First-principles data

2H-MoS2 (P63/mmc), N on S's site next to Ta on Mo's site, 2H polytype, at the measured lattice, charge -1, Cs symmetry, atom: the defect's N, with 2 Mo and 1 Ta as neighbours by r2SCAN -> highest single-atom vibrational wavenumber with all other atoms frozen 587 cm-1, Einstein-oscillator wavenumber ν̃_E for one atom vibrating along its second-stiffest axis in an otherwise rigid lattice 567 cm-1, Einstein wavenumber along the softest principal axis (all other atoms fixed) 517 cm-1
wurtzite GaN, complex of a F dopant on a N site and a Be dopant on a Ga site, charge +1, Cs symmetry, atom: the defect's Be, with 3 N as neighbours by r2SCAN -> highest single-atom vibrational wavenumber with all other atoms frozen 679 cm-1, Einstein-oscillator wavenumber ν̃_E for one atom vibrating along its second-stiffest axis in an otherwise rigid lattice 659 cm-1, Einstein wavenumber along the softest principal axis (all other atoms fixed) 507 cm-1